Calculated properties

monoclinic NbTa2TiS8 in P2/m, no. 10, under +1.8% shear between [100] and [001]; rVV10; density of states within about 0.4 eV of the Fermi level 0.515 states/eV per atom; energy relative to the unstrained cell 0.315 meV/atom; shear stress 0.273 GPa
VTeS in P2/m, spins ferromagnetic; HSE06+D3(BJ); density of states within about 0.4 eV of the Fermi level 0.140 states/eV per atom; spin polarisation near the Fermi level 19.77 %; largest spin moment on one atom 1.719 μB
rhombohedral Ni2CuSn3 in R-3c, no. 167; DFT-r2SCAN; density of states within about 0.4 eV of the Fermi level 0.452 states/eV per atom; shear modulus (Hill average) 48.70 GPa; Young's modulus (Hill average) 128.0 GPa; elastic constant C11 161.3 GPa; elastic constant C12 98.33 GPa; elastic constant C13 84.86 GPa
Zr7Rh6 in R-3m; DFT-PBEsol; density of states within about 0.4 eV of the Fermi level 0.827 states/eV per atom
trigonal Zr4VS6Se4 in P3m1, no. 156; r2SCAN+rVV10; density of states within about 0.4 eV of the Fermi level 0.195 states/eV per atom; spin polarisation near the Fermi level 67.76 %; largest spin moment on one atom 1.523 μB
orthorhombic Al5Ru6Si in Cmmm, no. 65; DFT-r2SCAN; density of states within about 0.4 eV of the Fermi level 0.637 states/eV per atom; shear modulus (Hill average) 122.9 GPa; Young's modulus (Hill average) 313.2 GPa; Poisson's ratio (Hill average) 0.275; longitudinal speed of sound in a polycrystal 6.965 km/s; transverse speed of sound in a polycrystal 3.882 km/s
Nb15V in Cmmm, +6.75% shear strain between [001] and [100]; WC; density of states within about 0.4 eV of the Fermi level 1.385 states/eV per atom
orthorhombic SbFeO3 in Pnma, no. 62; DFT-PBEsol (remark: not the ground state); density of states within about 0.4 eV of the Fermi level 0.609 states/eV per atom; spin polarisation near the Fermi level -68.02 %; largest spin moment on one atom 2.664 μB
tetragonal Al8Fe4Zr in I4/mmm, no. 139, pressurized to 5 GPa; MVS; density of states within about 0.4 eV of the Fermi level 0.487 states/eV per atom; spin polarisation near the Fermi level -33.24 %; largest spin moment on one atom 2.204 μB
tetragonal Ni2CaSb2O4Se2 in I4/mmm, no. 139, [110] axis strained uniaxially by +2.4%; r2SCAN+rVV10; density of states within about 0.4 eV of the Fermi level 0.439 states/eV per atom; energy relative to the unstrained cell 4.858 meV/atom; uniaxial stress, positive in tension 3.963 GPa
monoclinic Hf2Y4As5P in Cm, no. 8, [010] axis strained uniaxially by -2.4%; DFT-r2SCAN; density of states within about 0.4 eV of the Fermi level 0.263 states/eV per atom; energy relative to the unstrained cell 6.133 meV/atom; uniaxial stress, positive in tension -3.638 GPa
orthorhombic PtCu3Ag3 in Cmcm, no. 63; optPBE-vdW; density of states within about 0.4 eV of the Fermi level 0.307 states/eV per atom
cubic Bi3Sn4In4Sb in P-43m, no. 215; DFT (LDA) (remark: doubtful); density of states within about 0.4 eV of the Fermi level 0.305 states/eV per atom
cubic GaCo2Hf in Pm-3m, no. 221; SCAN+rVV10; density of states within about 0.4 eV of the Fermi level 0.392 states/eV per atom; spin polarisation near the Fermi level 17.31 %; largest spin moment on one atom 0.986 μB
TiNb3S8 in P-3m1, -1% biaxial strain in the (0001) plane; GFN1-xTB (tight binding) (remark: doubtful: the cell isn't fully relaxed); density of states within about 0.4 eV of the Fermi level 0.986 states/eV per atom; energy relative to the unstrained cell 3.773 meV/atom; mean in-plane stress, positive in tension -1.424 GPa
monoclinic Sr2Mg2SiGa in P21/m, no. 11; DFT-HSE06; density of states within about 0.4 eV of the Fermi level 0.324 states/eV per atom
monoclinic HgSn4PbSe6 in P2/m, no. 10, (010)-plane biaxial strain: +2%; DFT-HSE06; density of states within about 0.4 eV of the Fermi level 0.121 states/eV per atom
C6H8N8Se8 in C2/m, at 3 GPa; HSE06+D3(BJ); density of states within about 0.4 eV of the Fermi level 0.104 states/eV per atom
tetragonal Ni4Nb2TaHfSi8 in I4mm, no. 107, opposite spins on successive (110) layers; DFT-PBEsol; density of states within about 0.4 eV of the Fermi level 0.582 states/eV per atom; spin polarisation near the Fermi level -1.53 %; largest spin moment on one atom 0.078 μB; energy relative to the ferromagnetic start 0.00 meV per Ni atom
hexagonal Pb3Ti5 in P63/mcm, no. 193, [0001] axis strained uniaxially by +2.4%; DFT-HSE06; density of states within about 0.4 eV of the Fermi level 0.527 states/eV per atom
orthorhombic Ga3Co4V in Cmmm, no. 65, 42% unlike-species pairs, Cmmm ordering; DFT-r2SCAN; density of states within about 0.4 eV of the Fermi level 0.439 states/eV per atom; spin polarisation near the Fermi level 32.41 %; largest spin moment on one atom 0.840 μB; energy relative to the I4/mmm order 16.24 meV/atom
orthorhombic GeSi4C7 in Amm2, no. 38; r2SCAN+rVV10; density of states within about 0.4 eV of the Fermi level 0.191 states/eV per atom
rhombohedral Al12NiCu in R-3, no. 148, [11-20] axis strained uniaxially by -0.5%; BEEF-vdW; density of states within about 0.4 eV of the Fermi level 0.393 states/eV per atom
TaSn2 in Fddd; DFT (LDA); density of states within about 0.4 eV of the Fermi level 0.520 states/eV per atom